{"formula": "Ni(iPr-dad)2 adsorbed on Al-terminated NiAl(100)", "case": "iPr-dad: 1,4-diisopropyl-1,4-diazabutadiene", "xc": "rev-vdW-DF2", "change in zero-point vibrational energy (ZPVE) upon adsorption [eV]": -0.09, "Bader charge on the adsorbate (net) [e]": -2.48, "adsorbate-induced work function change, one adsorbate per 1.49 nm² [eV]": -0.93, "highest adsorbate normal-mode frequency (harmonic approximation) [cm-1]": 3070}
{"formula": "CH3 adsorbed on Al/Ru-terminated RuAl(110)", "xc": "rev-vdW-DF2", "change in zero-point vibrational energy (ZPVE) upon adsorption [eV]": 0.09, "Bader charge on the adsorbate (net) [e]": -0.50, "adsorbate-induced work function change, one adsorbate per 1.01 nm² [eV]": -0.27, "highest adsorbate normal-mode frequency (harmonic approximation) [cm-1]": 2903}
{"formula": "NO* on Rh(100)", "xc": "rev-vdW-DF2", "change in zero-point vibrational energy (ZPVE) upon adsorption [eV]": 0.07, "Bader charge on the adsorbate (net) [e]": -0.37, "adsorbate-induced work function change, one adsorbate per 1.16 nm² [eV]": 0.12, "highest adsorbate normal-mode frequency (harmonic approximation) [cm-1]": 1586}
{"formula": "Mo(N(CH3)2)4* on Si-terminated Mo5Si3(110)", "xc": "rev-vdW-DF2", "remark": "some starts fell apart, so it may be short-lived", "change in zero-point vibrational energy (ZPVE) upon adsorption [eV]": 0.14, "Bader charge on the adsorbate (net) [e]": -0.84, "adsorbate-induced work function change, one adsorbate per 1.68 nm² [eV]": -1.55, "highest adsorbate normal-mode frequency (harmonic approximation) [cm-1]": 3038}